DFT results

Crystal; Case; Method; Remark; (+3/+2) charge transition level above the VBM of amorphous InGaZn4O7 [eV]
W on Zn's site with added H near the interface of amorphous HfO2 on amorphous InGaZn4O7; 2.7 Å into the amorphous InGaZn4O7 from interface 1; HISS; "one site in one model; a metastable level in HSE06; the glass itself may hold the carrier; includes a wider rearrangement of the stack; not checked against measurements"; 2.88